Calculated properties

With a mean-field microkinetic model on optB88-vdW//rev-vdW-DF2 (worse than guessing on published processes), we obtain for thermal ALD of rhodium on Rh(100) with [RhCl(CO)2]2 as the precursor and O2 as the co-reactant (doses: 10 Pa for 2 s then 100 Pa for 10 s, with 5 s purges) (remark: this model missed its lab check; the model has no sink for the precursor's carbon, so any that stays limits growth; saturation is unsure, as dense layers rebuild the surface; unlimited, CVD-like growth from an endless supply of gas) a net per-cycle Rh growth at 300 °C of 70 atoms/nm² and a net per-cycle Rh growth at 400 °C of 1900 atoms/nm².